Computed values

| Compound | System | Method | Newly formed Ru–O bond distance in product 1 [angstrom] | Mayer bond order (MBO) of the newly formed Ru–O bond in the first product | Hirshfeld atomic charge of ruthenium in product 1 [e] |
|---|---|---|---|---|---|
| the gas-phase oxygen transfer Ru(cymene) + N2O → RuO(cymene) + N2 | cymene: p-cymene | ωB97X-D3(BJ) | 1.71 | 1.81 | 0.34 |